Task: estimate the r2SCAN result for a Zn atom (bonded to 5 O; 3.92 Å from the defect) at interstitial H (charge -1; as H on metal; nearest metals Zn at 1.8 Å, Ga at 1.8 Å, In at 2.1 Å, In at 2.7 Å and Zn at 3.1 Å) in amorphous form of InGaZnO4 (remark: such values missed their lab check; a learned potential made the glass; usually not the lowest form at this charge).
Answer: electric quadrupole interaction constant C_Q(⁶⁷Zn) 28.9 MHz and EFG tensor asymmetry 0.20

Q: What does PBEsol give for the Al solute atom at the (110) surface of cubic Mo (molybdenum) (space group #229) (one terrace-adsorbed Al atom per 8.1 Å of ledge, on an unreconstructed vicinal (5 4 -1) face with ledges along [1-11] and terraces 11.5 Å across)?
A: The perpendicular distance d_⊥ above the bulk-terminated terrace is 1.88 angstrom and the shortest aluminum-molybdenum distance is 2.55 angstrom.

Task: estimate the LAK on r2SCAN geometries result for an O atom (bonded to 1 In, 1 Ga and 1 Zn; 2.11 Å from the defect) at interstitial H (charge -1; as a hydroxyl; nearest metals Zn at 2.4 Å, Zn at 2.5 Å, In at 2.8 Å, In at 2.9 Å and In at 2.9 Å) in amorphous In-Ga-Zn oxide (In:Ga:Zn = 2:2:1) (remark: such values missed their lab check; a learned potential made the glass; metals trap two of the electrons, and in HSE06 such forms are almost never as stable as charge +1; includes a lasting rearrangement of the glass).
Answer: ¹⁷O QCC (C_Q) 4.82 MHz

Q: What does RPBE//rev-vdW-DF2 give for the reaction Ni(EtCp)2* → Ni(cyclo[C(CHCH3)CHCHCHCH])(EtCp)* + H* on Al/Ni-terminated NiAl(110) precovered with 12.2 Al per nm² (slab cell with a surface area of 1.64 nm²)?
A: The activation energy from the adsorbed reactant is 1.25 eV and the saddle-point energy with respect to the gaseous reactant is 1.15 eV.

Task: estimate the r2SCAN result for Sn_{Si} in beta-silicon nitride (total magnetization (μB): 1 for q = -1, 0 for q = -2) (remark: one charge is never the lowest (negative U); it has rearranged away from the named sites; one vibration describes it poorly; such values missed their lab check).
Answer: Huang–Rhys factor S for relaxation in charge state -1 from the geometry of charge state -2 43, effective phonon energy ħΩ in charge state -1, along the -1/-2 configuration coordinate 22 meV, Huang–Rhys factor S for relaxation in charge state -2 from the geometry of charge state -1 150, effective phonon energy ħΩ in charge state -2, along the -1/-2 configuration coordinate 17 meV and PL band width W(0 K) for hole capture by the -2 state 0.41 eV

Q: What does ωB97M-V/SMD//B3LYP-D4 give for the second transition state in the aqueous cleavage of the Si-C bond of Si(OH)3-C2H5 (a cluster model of a low-k film, as made or after a plasma) by HF (3 further explicit waters, etchant at 1 mol/L, associative path; at this point: Si-C breaks and H transfer)?
A: The Wiberg bond index of the Si–C bond to the leaving group is 0.41, the intrinsic atomic orbital (IAO) charge on the Si center is 1.87 e and the partial charge on the leaving carbon from intrinsic atomic orbital analysis is -0.73 e.

Q: What does HSE06 on r2SCAN geometries give for an O atom (bonded to 3 Ga; 3.47 Å from the defect) at interstitial H (charge -1; as a hydroxyl; nearest metals Ga at 2.4 Å, Ga at 2.4 Å, Zn at 2.9 Å, Ga at 2.9 Å and Ga at 3.3 Å) in amorphous Ga-Zn mixed oxide with a molar Ga-to-Zn ratio of 5:1 (remark: such values missed their lab check; a learned potential made the glass; metals trap two of the electrons, and in HSE06 such forms are almost never as stable as charge +1)?
A: The ¹⁷O QCC (C_Q) is 6.23 MHz.

Task: estimate the rev-vdW-DF2 result for the reaction Ir(CH2CHCHCH2)Cp(g) + 9 (CH3)2NNH2(g) → Ir(s) + 9 CH3NCH2(g) + 9 HCN(g) + 29/2 H2(g) (remark: this method missed its lab check, putting depositions too far uphill).
Answer: electronic energy of reaction 14.93 eV, ΔG_rxn (200 °C, each gas at 1 bar) -4.98 eV, ΔG_rxn (300 °C, each gas at 1 bar) -8.25 eV and ΔG_rxn (400 °C, each gas at 1 bar) -11.57 eV

Q: What does r2SCAN give for oxygen interstitial (O_i) in a-In-Ga-Zn-O with In:Ga:Zn = 5:1:6 (charge -1, with O bonded to Zn at 1.96 Å, In at 2.14 Å, In at 2.22 Å, Ga at 2.34 Å) (remark: a learned potential made the glass)?
A: The net atomic charge of that O from Bader analysis is -1.13 e.

Q: What does HSE06 give for orthorhombic NbPSe (space group #71) (structure optimized with r2SCAN, axes chosen so that c > b > a)?
A: The ballistic conductance per unit area across the (001) plane is 0.157 ×10¹⁵ S/m², the ballistic conductance per unit area across the (100) plane is 0.269 ×10¹⁵ S/m², the ballistic conductance per unit area across the (010) plane is 0.284 ×10¹⁵ S/m², the ballistic conductance per unit area across the (110) plane is 0.286 ×10¹⁵ S/m², the ballistic conductance per unit area across the (101) plane is 0.262 ×10¹⁵ S/m² and the ballistic conductance per unit area across the (011) plane is 0.272 ×10¹⁵ S/m².

Task: estimate the PBEsol on r2SCAN+rVV10 geometries result for B substituting for Al at the 180° domain wall on (10-10) in wurtzite AlN (zigzag IDB* kept flat while moving past a defect of charge 0, one per 94 Å² of wall, crystal biaxially strained by +4% in the basal plane) (remark: not checked against measurements; the path didn't fully converge).
Answer: ΔE‡ of the domain-wall step through the defect, easier direction 1.700 eV, energy barrier for the domain wall to step through the defect in the harder direction 1.753 eV, overall DW propagation barrier across the defect site (easier direction) 1.827 eV and largest overall uphill energy for the domain wall to get past the defect, harder of the two directions 1.827 eV

Task: estimate the r2SCAN result for a regular Si-N bond near the interface of Si2N2O on Si(001) (2.2 Å into the amorphous Si2N2O from interface 1, total charge 0, reaction: Si-N + HF → Si-F + H-N) (remark: one path at one site in one model; the bonds that change differ from those named; may include a change elsewhere in the stack; not checked against measurements).
Answer: initial-state energy relative to the isolated neutral site and gas-phase HF 0.78 eV and formation energy of the final state from the neutral site and gas-phase HF -1.05 eV

Task: estimate the HSE06 on r2SCAN geometries result for an O atom (bonded to 3 In and 1 Zn; 3.77 Å from the defect) at interstitial H (charge -1; as H on metal; nearest metals Ga at 1.8 Å, In at 1.8 Å, Zn at 2.9 Å, In at 3.0 Å and In at 3.3 Å) in amorphous In-Ga-Zn-O (In:Ga:Zn = 3:1:2) (remark: such values missed their lab check; a learned potential made the glass; usually not the lowest form at this charge).
Answer: ¹⁷O QCC (C_Q) -1.18 MHz

Q: What does rev-vdW-DF2 give for one Ge atom filling a single Ni vacancy 0.5 Å beneath the Ni/Si-terminated (111) facet of NiSi (crystal axes b, a, c in order of increasing length) (remark: this method missed its lab check on pure metals; a host atom moved far off its site)?
A: The incorporation energy of Ge in place of Ni with respect to crystalline Ge and ferromagnetic crystalline Ni is 0.83 eV and the energy of the impurity at this site relative to the same kind of site 4.0 Å deep (negative means more stable here) is -2.12 eV.

Task: estimate the ωB97M-V/SMD//B3LYP-D4 result for the aqueous cleavage of the Si-F bond of Si(OSiH3)(OH)2-F (a cluster model of fluorinated SiO2) by water (helped by HF) (3 further explicit waters, etchant at 1 mol/L, associative path) (remark: this method missed its lab check).
Answer: gas-phase electronic energy component of the Gibbs free energy of activation at 25 °C 4.0 kJ/mol, continuum solvation contribution to the Gibbs energy of activation at 25 °C -1.9 kJ/mol, zero-point correction to the Gibbs free energy barrier at 25 °C 13.0 kJ/mol, thermal enthalpy contribution to ΔG‡ at 25 °C -5.3 kJ/mol and entropic contribution (−TΔS‡) to the Gibbs free energy of activation at 25 °C 65.4 kJ/mol

Task: estimate the HSE06 result for Mg_{Zr} in zircon-type ZrSiO4 (remark: this charge state isn't settled).
Answer: d_min(Mg–O), q = +2 1.87 angstrom, Mg displacement from the ideal lattice site, charge state +2 0.51 angstrom, d_min(Mg–O), q = +1 1.88 angstrom, Mg displacement from the ideal lattice site, charge state +1 0.38 angstrom, d_min(Mg–O), q = 0 2.01 angstrom and Mg displacement from the ideal lattice site, charge state 0 0.32 angstrom

Q: What does r2SCAN+rVV10 give for a T-phase (P42/nmc) HfO2 (001) film with 6 layers of metal ions and vacuum on both sides (Miller indices based on a 3.6 × 3.6 × 5.2 Å unit cell, each surface carrying 2 extra O in peroxide form per 25 Å² cell) (remark: not checked against measurements; it may have no barrier to the lower form; only metastable)?
A: The average M–O_3c bond length at the higher-vacuum-level surface is 2.10 angstrom, the Bader charge averaged over O atoms bound to 3 cations on the face of higher vacuum level is -1.32 e, the average M–O_4c bond length at the higher-vacuum-level surface is 2.23 angstrom, the Bader charge averaged over O atoms bound to 4 cations on the face of higher vacuum level is -1.33 e, the mean bond length of peroxide O bound to 1 cation (at the face with the higher vacuum level) is 2.01 Å and the mean Bader charge of peroxide O bound to 1 cation (at the face with the higher vacuum level) is -0.48 e.

Task: estimate the RPBE//rev-vdW-DF2 result for the NH2 adsorbate on the Co/Si-terminated CoSi(100) facet (remark: the same calculation in rev-vdW-DF2 missed its lab check).
Answer: formation energy referenced to gas-phase NH3 and H2 -0.54 eV

Task: estimate the r2SCAN result for the Si_{In}-H_{i} associate in bixbyite indium oxide (+2 charge state, on the indium site with 6 oxygen neighbors between 2.13 and 2.23 Å) (remark: such values missed their lab check).
Answer: O 1s binding energy shift relative to defect-free bulk in the initial-state approximation (single atom 1.0 Å from the defect centre) 1.71 eV, O 1s binding energy shift relative to defect-free bulk in the initial-state approximation (single atom 2.0 Å from the defect centre) 0.90 eV, O 1s binding energy shift from the defect-free crystal in the initial-state approximation, for one atom 2.2 Å from the defect centre (lower value of 2 site types at this distance) 0.91 eV, initial-state chemical shift of the oxygen 1s binding energy, referenced to the perfect lattice, for the atom with the higher value of 2 distinct kinds lying 2.2 Å from the centre of the defect 1.10 eV, O 1s binding energy shift relative to defect-free bulk in the initial-state approximation (single atom 3.3 Å from the defect centre) 0.59 eV and O 1s binding energy shift relative to defect-free bulk in the initial-state approximation (single atom 3.5 Å from the defect centre) 0.92 eV

Q: What does r2SCAN give for Cl at the Σ7 (21-30)[0001] symmetric tilt grain boundary in hcp Ru (one solute atom per 0.61 nm²) (remark: not checked against measurements; the host has moments that may be an artifact)?
A: The segregation energy to the free surface, referenced to a substitutional solute in bulk Ru, most favourable site on either fracture surface (negative favours segregation) is -6.72 eV.

Q: What does r2SCAN+rVV10 give for a coherent epitaxial Mo film on Rh(111) (film thickness of 2 monolayers) (remark: the slab's magnetism may be an artefact)?
A: The work function is 5.35 eV, the minimum interatomic distance between the first monolayer and substrate Rh is 2.66 angstrom, the Bader partial charge per atom in the first layer is 0.34 e, the unsigned Hirshfeld spin moment per atom in the outermost layer is 0.00 μB and the d-band centre of the outermost atomic layer, referenced to the Fermi energy is -0.03 eV.

Q: What does LC-ωPBE-D3(BJ)/SMD//B3LYP-D4 give for the aqueous oxidation of the Si-Si bond of SiH2(OH)-Si(GeH3)3 (a cluster model of SiGe) by peracetic acid (3 more waters included explicitly, 1 mol dm⁻³ etchant, oxidation proceeds stepwise) (remark: this method missed its lab check)?
A: The Gibbs free energy of the reactant complex relative to the separated reactants at 25 °C is 19.6 kJ/mol, the Gibbs free energy of the intermediate (adduct) relative to the separated reactants at 25 °C is 66.6 kJ/mol, the ΔG(TS2) vs. separated reactants (Si–O forming, Si–Si and O–O breaking, 25 °C) is 96.5 kJ/mol and the relative Gibbs energy of the post-reaction complex (25 °C, separated reactants as zero) is -483.7 kJ/mol.

Task: estimate the RPBE//rev-vdW-DF2 result for surface decomposition of MoO2Br2* to MoOBr2* + O* on the Si termination of Mo3Si(110) (remark: this method puts whole depositions too far uphill).
Answer: surface reaction energy ΔE, each adsorbate in its own cell 0.00 eV

Task: estimate the ωB97X-D3(BJ) result for the gas-phase protolysis TaF5 + (CH3)3CNH2 → Ta((CH3)3CNH)F4 + HF.
Answer: entropy of activation at 298 K with respect to the free reactants (singlet channel, 1 bar standard state) -160.0 J/(mol K) and ΔZPE‡ (singlet, relative to separated reactants) -2.6 kJ/mol